First-principles data

Crystal & Case & Theory & Remark & σ$_{m}$ at 100 eV [Å²] & σ$_{m}$ at 300 eV [Å²] & σ$_{m}$ at 1000 eV [Å²] & σ$_{m}$ at 3000 eV [Å²] \\
\hline
an isolated pair of neutral Mn and Te atoms & lowest electronic state found, classical scattering by the repulsive part of the potential, by centre-of-mass energy & scalar-relativistic ωB97M-V & not checked against measurements & 4.60 & 2.85 & 1.49 & 0.783 \\